Crystal & System & Theory & Remark & Mean phonon-defect scattering rate from the mass change alone (2 THz) [ns⁻¹] & Mean phonon-defect scattering rate from the mass change alone (3 THz) [ns⁻¹] & Mean phonon-defect scattering rate from the mass change alone (4 THz) [ns⁻¹] & Mean phonon-defect scattering rate from the mass change alone (6 THz) [ns⁻¹] & Mean phonon-defect scattering rate from the mass change alone (8 THz) [ns⁻¹] & Mean phonon-defect scattering rate from the mass change alone (12 THz) [ns⁻¹] \\
\hline
beta-SiC & Ge-on-C substitution (Ge$_{C}$), N$_{defect}$ = 1E+20 cm-3, zero defect charge & PBEsol (partly with r2SCAN force constants) + T-matrix and Boltzmann transport & the same calculation in r2SCAN missed its lab check & 0.41 & 2.8 & 15 & 220 & 92 & 66 \\